Crystal	Space group	System	Functional	Remark	Result
TaRhCo4	F-43m	Ni substituting for Co, 1 in 16	DFT (PBEsol)	doubtful	total spin magnetic moment of the cell 20.25 μB
In2Ga2BAs5	Cm	neutral indium-on-arsenic antisite defect (site 1 of 5), 50-atom cell	r2SCAN meta-GGA	-	total spin magnetic moment of the cell 0.000 μB; largest single-site spin moment (m_max) 0.000 μB